First-principles data

Mg1 Nd2 Ni2 [No. 127] by DFT (r2SCAN) → ρel-ph (T = 300 K, lowest-resistivity direction) 46.69 μΩ-cm
Er3 Ga1 Te2 [No. 71] by hybrid DFT (HSE06) (remark: 4f levels left out) → computed VBM–CBM gap 0.00 eV
CdIn2GeAs4 [I-42m] by hybrid DFT (HSE06) → minimum vertical separation between the two lowest conduction bands near the CBM (HSE06, up to 5 eV) 1.39 eV
Al1 In1 O3 [No. 194] by PBEsol, with the gap widened to HSE06's → electronic part of the relative permittivity after widening the bandgap to that of HSE06 3.5, static dielectric constant with the band gap corrected to the HSE06 value 10.0
Ag2 Sm1 Zn3 [No. 191], (11-20)-oriented surface by DFT (r2SCAN) → E_surf 1.14 J m-2
PbCuAsO4 [P2/c], temperature: 600, bands: hse06, carriers: electrons, doping: 19 by r2SCAN's bands fitted to HSE06's (with spin-orbit coupling) → Eg used (HSE06+SOC) 2.88 eV
Al1 K1 Te2 [No. 140], temperature: 300, grain: 20 by Boltzmann equation in PBEsol → PBEsol-BTE ⟨κ_lat⟩ at 300 K 1.83 W/(m·K), phonon thermal conductivity κph in the direction where it is lowest, from the Boltzmann equation with the PBEsol functional at 300 K 0.92 W/(m·K), max/min anisotropy ratio of κ_lat at 300 K from Boltzmann transport calculations using the PBEsol functional 3.95, PBEsol-BTE average phonon linewidth normalized by frequency at 300 K 2.06 %, coherence fraction κC/κL at 300 K (PBEsol, BTE) 3.56 %, κl,avg (300 K, grain size 20 nm, BTE/PBEsol) 1.06 W/(m·K)
Mo1 N3 Y1 [No. 33] by DFT (r2SCAN) → bulk modulus 168 GPa
Bi1 Ga1 La1 Sb1 [No. 20] by r2SCAN+rVV10 → calculated density 7.83 g/cc, signed distance to the hull of all other phases (positive above) 14 meV per atom, cohesive energy (E_coh) 3.92 eV atom⁻¹, density of states at the Fermi level 0.17 per eV per atom
Ba4Hf3TiO12 [P4/mmm] by hybrid DFT (HSE06) → magnetic moment 0.00 Bohr magnetons per atom
Al1 Si1 Sr1 [No. 187], (11-22)-oriented surface by DFT (PBEsol) → E_surf 0.89 J m-2
O9 Ta3 Y1 [No. 11], temperature: 300, mass of: Y, mass: 175.0 by Boltzmann equation in r2SCAN, with Y's mass set to 175 → share of κ_lat due to interband phonon tunnelling at 300 K (r2SCAN, Boltzmann equation, mass substitution on one element) 9.99 %, four-phonon contribution to the total scattering rate of heat-carrying phonons at 300 K with one element's mass modified (BTE, r2SCAN) 5.9 %, mean free path above which phonons carry half of the heat at 300 K (Boltzmann transport equation, r²SCAN, altered mass for one element) 18.6 nm, lattice thermal conductivity along the a axis at 300 K from the Boltzmann transport equation in r2SCAN with the atomic mass of one element changed 4.93 W/(m·K), r2SCAN lattice thermal conductivity κ_lat in the b direction at 300 K from the Boltzmann transport equation with one element's mass altered 7.96 W/(m·K), κL along c at 300 K (r2SCAN BTE, mass of one atomic species changed) 4.71 W/(m·K)
Mo1 O2 Zn1 [No. 12] by hybrid DFT (HSE06) → maximum magnetic moment on an individual atom 0.66 μ_B, saturation magnetisation μ_0M_s 0.00 T
O3 Pb1 Rb2 [No. 36] by DFT (r2SCAN) → magnetic moment 0.00 Bohr magnetons per atom
Tl3IrCl6 [P21/c] by r2SCAN+rVV10 → formation enthalpy -1.03 eV atom⁻¹
Mn2 O5 Sr2 [No. 55] by Meep, on r2SCAN+U with the gap of HSE06 → wire-grid polarisation extinction ratio for 365 nm light 4.1 dB, wire grid polarizer transmission (365 nm) 89 %